Calculated properties

r²SCAN-D4//ωB97X-D3(BJ) predicts that the gas-phase dissociation MoEtCl3 → MoEtCl2 + Cl (remark: not checked against measurements) has a bond dissociation energy at 0 K of 3.96 eV.

r²SCAN-D4//ωB97X-D3(BJ) gives the gas-phase fragmentation of Au(OH) into atomic gold and OH (remark: not checked against measurements) a bond dissociation energy at 0 K of 2.49 eV.

B2GP-PLYP-D3(BJ)//ωB97X-D3(BJ) predicts that the gas-phase dissociation WF6(NHMe2) → WF6 + HNMe2 (remark: not checked against measurements) has a bond dissociation energy at 0 K of 0.69 eV.

PBE0-D3(BJ)//ωB97X-D3(BJ) predicts that the gas-phase dissociation Si(OH)2(OMe)2 → Si(OH)(OMe)2 + OH (remark: not checked against measurements) has a bond dissociation energy at 0 K of 5.63 eV.

B2GP-PLYP-D3(BJ)//ωB97X-D3(BJ) predicts that the gas-phase dissociation BBr3(SMe2) → BBr2(SMe2) + Br (remark: not checked against measurements) has a bond dissociation energy at 0 K of 3.93 eV.

PBE0-D3(BJ)//ωB97X-D3(BJ) predicts that the gas-phase dissociation BBr3(thf) → BBr3 + THF (thf: tetrahydrofuran) (remark: not checked against measurements) has a bond dissociation energy at 0 K of 0.79 eV.

PBE0-D3(BJ)//ωB97X-D3(BJ) predicts that the gas-phase dissociation Hdmap → CH2NMe2 + CH3CHOH (parent molecule: 1-dimethylamino-2-propanol) (remark: not checked against measurements) has a bond dissociation energy at 0 K of 3.18 eV.

CCSD(T)//ωB97X-D3(BJ) predicts that the gas-phase dissociation BCl3(PH3) → BCl3 + PH3 (remark: not checked against measurements) has a bond dissociation energy at 0 K of 0.22 eV.